DFT results

[DFT (r2SCAN)] wurtzite GaN in P63mc, Sc on Ga's site next to interstitial F, net spin 1 μB at charge 0 and 0 μB at charge -1 (remark: one charge is never the lowest (negative U); such values missed their lab check): effective phonon energy at charge 0, 0/-1 configuration coordinate = 19 meV, relaxation energy in charge state -1, from the equilibrium geometry of charge state 0 = 1.88 eV, electron–phonon coupling strength (Huang–Rhys factor) in charge state -1, from the geometry of charge state 0 = 45, effective phonon energy at charge -1, 0/-1 configuration coordinate = 40 meV
[DD-r2SCAN] MgO in Fm-3m, C on O's site, net spin 1 μB at charge -1 and 0 μB at charge -2 (remark: such values missed their lab check): effective phonon energy at charge -1, -1/-2 configuration coordinate = 66 meV, relaxation energy in charge state -2, from the equilibrium geometry of charge state -1 = 1.20 eV, electron–phonon coupling strength (Huang–Rhys factor) in charge state -2, from the geometry of charge state -1 = 16, effective phonon energy at charge -2, -1/-2 configuration coordinate = 67 meV, emission FWHM at 0 K for electron capture in charge state -1 = 0.70 eV
[hybrid DFT (HSE06)] ordered Hf0.5Zr0.5O2 in Pc, no. 7, nitrogen in an interstitial position (N_i), spin magnetic moments of 1 and 0 μB in charge states +4 and +3, respectively, metastable in charge state +4 (remark: one charge is never the lowest (negative U); such values missed their lab check): effective phonon energy at charge +4, +4/+3 configuration coordinate = 26 meV, relaxation energy in charge state +3, from the equilibrium geometry of charge state +4 = 1.26 eV, electron–phonon coupling strength (Huang–Rhys factor) in charge state +3, from the geometry of charge state +4 = 37, effective phonon energy at charge +3, +4/+3 configuration coordinate = 29 meV, emission FWHM at 0 K for electron capture in charge state +4 = 0.53 eV